Calculated properties

ωB97X-D3(BJ) run on gaseous Nb(OH)2⁻, triplet, anion of: dihydroxoniobium finished: Hirshfeld partial charge on niobium = -0.35 e, Hirshfeld charge on each OH ligand = -0.32 e, Hirshfeld spin density on Nb = 2.00, Hirshfeld spin population on each OH ligand = 0.00
ωB97X-D3(BJ) run on gaseous Nb(NH2)4⁺, singlet, cation of: tetraamidoniobium finished: Hirshfeld partial charge on niobium = 1.04 e, Hirshfeld charge per amido ligand = -0.01 e
ωB97X-D3(BJ) run on gaseous NbCl4(SMe), name: tetrachloro(methanethiolato)niobium finished: Hirshfeld partial charge on niobium = 0.69 e, min. signed Hirshfeld charge on one Cl atom = -0.16 e, most positive Hirshfeld charge on a single Cl atom = -0.15 e, Hirshfeld charge on the methanethiolato ligand = -0.06 e
ωB97X-D3(BJ) run on gaseous NbF3⁻, doublet, anion of: niobium trifluoride (remark: a ground state's spin is unsure) finished: Hirshfeld partial charge on niobium = 0.09 e, min. signed Hirshfeld charge on one F atom = -0.37 e, most positive Hirshfeld charge on a single F atom = -0.35 e, Hirshfeld spin density on Nb = 0.91, min. Hirshfeld spin on one F atom = 0.00, maximum Hirshfeld spin population on a single F atom = 0.04